First-principles data

Crystal & Space group & Case & Method & Remark & Result \\
\hline
α-Mg2C3 & - & +2.25% shear strain between [001] and [010] & DFT (r2SCAN) & - & average nearest-neighbor distance ⟨dNN⟩ 1.671 Å; min. C–1NN distance 1.323 Å; distance from C to its farthest first-shell neighbor 1.323 Å \\
Al7N2P5 & R3m & on the lattice of Ga7N2P5 & DFT (r2SCAN) & - & average nearest-neighbor distance ⟨dNN⟩ 2.174 Å; average first-shell bond length around the Al site 2.251 Å \\
KSnSb & P3m1 & on the lattice of RbSnSb & DFT (r2SCAN) & - & average nearest-neighbor distance ⟨dNN⟩ 3.175 Å; K-site bond length averaged over the 6 nearest neighbours 3.729 Å \\
TiAlGe & P-62m & on the lattice of ScAlGe & DFT (r2SCAN) & - & average nearest-neighbor distance ⟨dNN⟩ 2.614 Å; Ti-site bond length averaged over the 11 nearest neighbours 2.972 Å \\
chalcopyrite ZnGeP2 & - & +3.38% shear strain between [100] and [001] & DFT (r2SCAN) & - & average nearest-neighbor distance ⟨dNN⟩ 2.332 Å; min. Zn–1NN distance 2.349 Å; distance from Zn to its farthest first-shell neighbor 2.372 Å \\
Mo2CuAl & I4/mmm & on the lattice of V2CuAl & DFT (r2SCAN) & - & average nearest-neighbor distance ⟨dNN⟩ 2.508 Å; Mo-site bond length averaged over the 12 nearest neighbours 2.654 Å \\
ordered Mg0.5Zn0.5O & R3m & +3.6% biaxial strain in the (10-10) plane, other dimensions held & DFT (r2SCAN) & - & average nearest-neighbor distance ⟨dNN⟩ 2.009 Å; min. O–1NN distance 1.997 Å; distance from O to its farthest first-shell neighbor 2.036 Å \\
Hg6Se2Te3S & C2 & - & DFT-PBEsol & doubtful & average nearest-neighbor distance ⟨dNN⟩ 2.585 Å; lattice parameter along the a axis 7.328 Å; unit-cell edge length b 12.90 Å; c lattice constant 7.525 Å; β angle of the conventional unit cell 116.3 deg; Hg-site bond length averaged over the 6 nearest neighbours 3.008 Å \\
BaAg2Sn2 & I4/mmm & +1.5% biaxial strain in the (100) plane, other dimensions held & DFT-PBEsol & - & average nearest-neighbor distance ⟨dNN⟩ 2.974 Å; min. Sn–1NN distance 2.791 Å; distance from Sn to its farthest first-shell neighbor 2.916 Å \\
ZrCu6Al & P4/mmm & on the lattice of ZrNi6Al & DFT (r2SCAN) & - & average nearest-neighbor distance ⟨dNN⟩ 2.498 Å; Cu-site bond length averaged over the 12 nearest neighbours 2.562 Å \\
Ba2Zn2SnAs & P-6m2 & on the lattice of Ba2Au2SnAs & DFT (r2SCAN) & - & average nearest-neighbor distance ⟨dNN⟩ 2.978 Å; Zn-site bond length averaged over the 3 nearest neighbours 2.679 Å \\
ordered CaS0.25Se0.75 & Cmmm & -3.6% biaxial strain in the (001) plane, other dimensions held & DFT (r2SCAN) & - & average nearest-neighbor distance ⟨dNN⟩ 2.823 Å; min. Ca–1NN distance 2.793 Å; distance from Ca to its farthest first-shell neighbor 2.918 Å \\
ordered K2S0.5Se0.5 & C2/m & on the lattice of Tl4SSe & rVV10 & - & average nearest-neighbor distance ⟨dNN⟩ 2.950 Å; K-site bond length averaged over the 3 nearest neighbours 2.991 Å \\
BeS & P-3m1 & -3% biaxial strain in the (0001) plane, other dimensions held & HSE06+D3 & - & average nearest-neighbor distance ⟨dNN⟩ 2.033 Å; min. Be–1NN distance 2.033 Å; distance from Be to its farthest first-shell neighbor 2.186 Å \\
AlSiP & R3m & +2.25% biaxial strain in the (11-20) plane, other dimensions held & DFT (r2SCAN) & - & average nearest-neighbor distance ⟨dNN⟩ 2.371 Å; min. Si–1NN distance 2.323 Å; distance from Si to its farthest first-shell neighbor 2.542 Å \\
Li4NiZn3 & P4/mmm & on the lattice of Mg4NiZn3 & DFT (r2SCAN) & - & average nearest-neighbor distance ⟨dNN⟩ 2.716 Å; Li-site bond length averaged over the 14 nearest neighbours 2.962 Å \\
Os6AlSi & P4/mmm & on the lattice of Ni6AlSi & DFT (r2SCAN) & - & average nearest-neighbor distance ⟨dNN⟩ 2.464 Å; Os-site bond length averaged over the 12 nearest neighbours 2.472 Å \\
KBa2BiO5 & Immm & -3% biaxial strain in the (010) plane, other dimensions held & DFT (r2SCAN) & - & average nearest-neighbor distance ⟨dNN⟩ 2.292 Å; min. K–1NN distance 3.140 Å; distance from K to its farthest first-shell neighbor 3.240 Å \\
Mg4ZnS5 & I-4m2 & on the lattice of Mg4ZnSe5 & DFT (r2SCAN) & - & average nearest-neighbor distance ⟨dNN⟩ 2.540 Å; S-site bond length averaged over the 4 nearest neighbours 2.548 Å \\
SeO2 & P42/mbc & +2.25% shear strain between [110] and [001] & r2SCAN+D3(BJ) & - & average nearest-neighbor distance ⟨dNN⟩ 1.687 Å; min. Se–1NN distance 1.629 Å; distance from Se to its farthest first-shell neighbor 1.806 Å \\
SbH & Aem2 & - & rev-vdW-DF2 & doubtful & average nearest-neighbor distance ⟨dNN⟩ 1.740 Å; lattice parameter along the a axis 4.689 Å; c lattice constant 8.100 Å; average first-shell bond length around the Sb site 1.740 Å \\
GaBNAs & Amm2 & on the lattice of AlBNAs & r2SCAN+D3(BJ) & - & average nearest-neighbor distance ⟨dNN⟩ 1.665 Å; Ga-site bond length averaged over the 2 nearest neighbours 1.909 Å \\
Ta6C5 & C2/m & +2% biaxial strain in the (001) plane, other dimensions held & DFT (r2SCAN) & - & average nearest-neighbor distance ⟨dNN⟩ 2.164 Å; min. C–1NN distance 2.128 Å; distance from C to its farthest first-shell neighbor 2.291 Å \\
Ti6O & P-31m & +2% biaxial strain in the (11-20) plane, other dimensions held & DFT (r2SCAN) & - & average nearest-neighbor distance ⟨dNN⟩ 2.108 Å; min. Ti–1NN distance 2.095 Å; distance from Ti to its farthest first-shell neighbor 2.119 Å \\
AuSn2 & R-3m & +2.25% shear strain between [11-20] and [0001] & DFT (r2SCAN) & - & average nearest-neighbor distance ⟨dNN⟩ 2.886 Å; min. Sn–1NN distance 2.886 Å; distance from Sn to its farthest first-shell neighbor 3.464 Å \\
Ag2TeBr4I2 & I4/m & on the lattice of K2TeBr4I2 & hybrid DFT (HSE06) & - & average nearest-neighbor distance ⟨dNN⟩ 2.902 Å; Ag-site bond length averaged over the 8 nearest neighbours 3.627 Å \\
Mg2ScSn & P4/mmm & +2.4% biaxial strain in the (001) plane, other dimensions held & DFT (r2SCAN) & - & average nearest-neighbor distance ⟨dNN⟩ 3.154 Å; min. Sc–1NN distance 3.154 Å; distance from Sc to its farthest first-shell neighbor 3.192 Å \\